DFT results

PET-OMat-S (machine-learned potential) gives the (0001) surface plane of PdNi₂ [#164] (12.4 Å thick) a surface formation energy of 1.0 J/m². MACE-MPA-0 (machine-learned potential) predicts that the (101̄0) surface plane of TiIrPt [#194] (11.3 Å thick) has a surface formation energy of 2.2 J/m². r²SCAN gives the (100) surface plane of Pd₂Au₆Al [#12] (14.1 Å thick) a surface formation energy of 1.0 J/m². PET-MAD-S 1.6 (machine-learned potential) gives the (001) surface plane of YRe₄Si₂ [#136] (6.2 Å thick) a surface formation energy of 3.1 J/m². r2SCAN+SOC gives the (100) surface plane of Pd₄Au₄Bi [#139] (8.7 Å thick) a surface formation energy of 1.3 J/m². r2SCAN+D3(BJ) predicts that the (112̄0) surface plane of KYO₂ [#194] (5.1 Å thick) has a surface formation energy of 1.5 J/m². r2SCAN+D3(BJ)-ATM gives the (100) surface plane of TiCu₈ [#139] (7.7 Å thick) a surface formation energy of 2.0 J/m². r²SCAN gives the (0001) surface plane of hexagonal chromium disilicide (12.6 Å thick) a surface formation energy of 2.0 J/m². PET-OMAD-S+D3(BJ) (machine-learned potential) predicts that the (10-10) surface of Rb2NaIrBr6 [P-3m1] (12.7 Å film) has a surface formation energy of 0.2 J/m². GGA-PBEsol gives the (100) surface plane of IrCo₂Pt [#129] (7.4 Å thick) a surface formation energy of 2.7 J/m². HSE predicts that the (112̄0) surface plane of In₄GaAsSb₄ [#160] (9.0 Å thick) (remark: doubtful: it includes the strain energy of another functional's geometry) has a surface formation energy of 0.4 J/m². GGA-PBEsol gives the (001) surface plane of Ti₂RhSi₂ [#12] (7.9 Å thick) a surface formation energy of 2.4 J/m². HSE predicts that the (100) surface of BaSF [C2/m] (8.8 Å film) has a surface formation energy of 0.6 J/m². r2SCAN+rVV10 predicts that the (100) surface of ScZrSi [P4/nmm] (12.0 Å film) has a surface formation energy of 1.8 J/m². r²SCAN predicts that the (100) surface plane of KAgF₅ [#12] (4.2 Å thick) has a surface formation energy of 0.1 J/m². r²SCAN predicts that the (0001) surface plane of TaRh₃ [#194] (11.0 Å thick) has a surface formation energy of 2.6 J/m². MACE-MPA-0 (machine-learned potential) gives the (101̄1) surface plane of Ag₅Al₂ [#166] (10.0 Å thick) (remark: doubtful: the cells may differ in a second way, such as a distortion that only some of them made, so their differences needn't come from the stated change) a surface formation energy of 0.8 J/m². HSE03 gives the (112̄0) surface plane of PdAgSn₂ [#164] (10.4 Å thick) (remark: doubtful: it includes the strain energy of another functional's geometry) a surface formation energy of 0.8 J/m². r²SCAN gives the (101) surface plane of Ti₅Te₄ [#87] (13.8 Å thick) a surface formation energy of 1.2 J/m². EAM (force field) predicts that the (001) surface plane of Au₅Ag₆Cu [#71] (12.0 Å thick) has a surface formation energy of 1.1 J/m². MS-B86bl gives the (001) surface of Ti2NbSn [Cmcm] (9.4 Å film) (remark: doubtful: it includes the strain energy of another functional's geometry) a surface formation energy of 1.8 J/m². vdW-DF-cx predicts that the (010) surface plane of ZrGe (zirconium monogermanide) [#63] (20.1 Å thick) (remark: doubtful: it includes the strain energy of another functional's geometry) has a surface formation energy of 1.7 J/m². MS0 gives the (101̄0) surface plane of IrPt₂ [#164] (7.2 Å thick) (remark: doubtful: it includes the strain energy of another functional's geometry) a surface formation energy of 2.3 J/m². AM05 predicts that the (010) surface plane of NbWAl₆ [#12] (5.8 Å thick) (remark: doubtful: it includes the strain energy of another functional's geometry) has a surface formation energy of 2.2 J/m². EAM (force field) gives the (0001) surface plane of Pt₃Pd [#194] (7.0 Å thick) a surface formation energy of 2.0 J/m². r²SCAN gives the (112̄0) surface plane of CdHgSeTe [#160] (4.5 Å thick) a surface formation energy of 0.2 J/m². HSE gives the (100) surface plane of Ca₂MgNi₂ [#71] (12.4 Å thick) (remark: doubtful: it includes the strain energy of another functional's geometry) a surface formation energy of 0.9 J/m². SevenNet-0 (machine-learned potential) gives the (11-20) surface of NiCuAl3 [R3m] (4.2 Å film) a surface formation energy of 1.3 J/m². GGA-PBEsol gives the (101̄0) surface plane of Ra₂SrPo₃ [#164] (13.1 Å thick) (remark: doubtful: the cell's symmetry or starting geometry may have kept it from a lower structure) a surface formation energy of 0.6 J/m². r²SCAN gives the (001) surface plane of Y₂Te₃ (yttrium(III) telluride) [#70] (12.9 Å thick) a surface formation energy of 0.4 J/m². HSE predicts that the (100) surface plane of CdZnSSe [#31] (14.2 Å thick) has a surface formation energy of 0.3 J/m². r²SCAN predicts that the (112̄0) surface plane of Ag₃Cu₂Al₃ [#160] (4.2 Å thick) has a surface formation energy of 1.1 J/m².